tetragonal Pd5YMgP2 (P4/mmm) / LDA (remark: doubtful: it includes the strain energy of another functional's geometry) / formation energy from the elements -0.9 eV/atom